Computed values

When tetragonal LiCuTi₂O₃ (P4/mmm) is calculated with DFT-r2SCAN, the ρ is 5.22 g/cm^3, the energy relative to competing phases is 261 meV atom⁻¹, the crystal binding energy relative to isolated atoms is 5.52 eV per atom and the Fermi-level density of states is 0.32 per eV per atom.

When KZn2(BO3)Cl2 (R32) is calculated with DFT-r2SCAN, the ρ is 2.67 g/cm^3, the energy relative to competing phases is -10 meV atom⁻¹ and the crystal binding energy relative to isolated atoms is 4.39 eV per atom.

When hexagonal CsAcO₂ (P6₃/mmc) is calculated with DFT-r2SCAN, the ρ is 7.13 g/cm^3, the energy relative to competing phases is -66 meV atom⁻¹ and the crystal binding energy relative to isolated atoms is 5.21 eV per atom.

We ran DFT-r2SCAN on Cd2IBr (P3m1) and found that its ρ is 5.00 g/cm^3, its energy relative to competing phases is 45 meV atom⁻¹ and its crystal binding energy relative to isolated atoms is 1.81 eV per atom.

When monoclinic Rb₅Na₇Lu₄F₂₄ (P2) is calculated with DFT-r2SCAN, the ρ is 4.56 g/cm^3, the energy relative to competing phases is 38 meV atom⁻¹ and the crystal binding energy relative to isolated atoms is 4.77 eV per atom.

When CaSeO2 (P-1) is calculated with optB86b-vdW, the ρ is 3.76 g/cm^3.

When Na2GeS3 (Pnma) is calculated with DFT-r2SCAN, the ρ is 2.50 g/cm^3, the energy relative to competing phases is 62 meV atom⁻¹ and the crystal binding energy relative to isolated atoms is 3.42 eV per atom. In experiments on Na2GeS3 (monoclinic, P21/c), the density is 2.51 g/cm³.

When HfGeTe (P4/nmm) is calculated with DFT-r2SCAN, the ρ is 8.83 g/cm^3, the energy relative to competing phases is -23 meV atom⁻¹, the crystal binding energy relative to isolated atoms is 4.93 eV per atom and the Fermi-level density of states is 0.20 per eV per atom. As measured, it has a density of 9.88 g/cm³ (tetragonal, X-ray density).

We ran DFT-r2SCAN on RbBrO3 (R3m) and found that its ρ is 3.94 g/cm^3, its energy relative to competing phases is 134 meV atom⁻¹ and its crystal binding energy relative to isolated atoms is 2.80 eV per atom.

When cubic Cs₂InCrBr₆ (Fm-3m) is calculated with DFT-r2SCAN, the ρ is 4.35 g/cm^3 and the crystal binding energy relative to isolated atoms is 2.97 eV per atom.

We ran DFT-r2SCAN on hexagonal LiNiSb (P6₃/mmc) and found that its ρ is 5.98 g/cm^3, its crystal binding energy relative to isolated atoms is 3.33 eV per atom and its Fermi-level density of states is 0.477 per eV per atom.

When orthorhombic La₄Pt₃Si (Pmn2₁) is calculated with DFT-r2SCAN, the ρ is 9.47 g/cm^3, the energy relative to competing phases is 34 meV atom⁻¹, the crystal binding energy relative to isolated atoms is 5.80 eV per atom and the Fermi-level density of states is 0.58 per eV per atom.